According to HSE06, the C–Mg complex (C(Si)–Mg(Si)) in 4H-SiC [P6_3mc] (4H polytype, charge 0, spin 1, on the hexagonal site of Si and the quasi-cubic site of Si, about C1 symmetry, nucleus: C with 3 Si at 1.85 Å and 1 Mg at 2.17 Å, 3.15 Å from the atom with the most spin) (remark: the ground state is unsure) has a ¹³C hyperfine A-tensor eigenvalue closest to zero of -0.51 MHz, a principal ¹³C hyperfine coupling constant of intermediate magnitude of -1.30 MHz, an A(¹³C) principal value (largest in magnitude) of 65.6 MHz and a core-polarization contribution to the ¹³C isotropic hyperfine coupling constant of -25.9 MHz.

At the HSE06 level, Cd on C's site in C [Fd-3m] (charge -1, spin 1/2, about C3v symmetry, nucleus: C with 3 C at 1.48 to 1.50 Å and 1 Cd at 1.90 Å, 3.09 Å from the atom with the most spin, mean of 3 alike) shows a ¹³C hyperfine A-tensor eigenvalue closest to zero of -1.85 MHz, a principal ¹³C hyperfine coupling constant of intermediate magnitude of -2.40 MHz, an A(¹³C) principal value (largest in magnitude) of 17.5 MHz and a core-polarization contribution to the ¹³C isotropic hyperfine coupling constant of -7.34 MHz.